First-principles data

Be2GeSiN4 (Pmn21) | HSE06 with spin-orbit coupling where it matters, over all directions | electron band mass: 0.40 mₑ
half-Heusler ScPtSb (F-43m) | r²SCAN, without spin-orbit coupling, over all directions | electron band mass: 1.08 mₑ
CsCd(NO3)Br2 (P63/mmc) | r²SCAN+rVV10 | electron band mass: 1.99 mₑ
Ga4SiS4 (Pa-3) | r²SCAN, without spin-orbit coupling, over all directions | electron band mass: 0.85 mₑ
wurtzite GaN (P63mc) | r²SCAN+rVV10 | electron band mass: 0.19 mₑ; vs lab value: electron mass 0.2 m_e
spinel Sn3N4 | r²SCAN+rVV10, without spin-orbit coupling, over all directions | electron band mass: 0.13 mₑ
hexagonal Mg3BN3 | HSE06 with spin-orbit coupling where it matters, over all directions | electron band mass: 0.36 mₑ
chalcopyrite CuGaSe2 (I-42d) | r²SCAN+rVV10 | electron band mass: 0.09 mₑ
CdBe2Te3 (Fdd2) | r²SCAN+rVV10 | electron band mass: 0.43 mₑ
Cu2CdSiSe2S2 (C2) | r²SCAN+rVV10, without spin-orbit coupling, over all directions | electron band mass: 0.18 mₑ
Tl3TaSe2S2 (P-421m) | r²SCAN+rVV10, without spin-orbit coupling, over all directions | electron band mass: 0.93 mₑ
Bi3TaO7 (C2221) | HSE06 with spin-orbit coupling where it matters, over all directions | electron band mass: 1.64 mₑ